According to DFT-r2SCAN, GaTi4Si3Se4 (space group P-42m) has a magnetic moment of 0.00 μB/atom.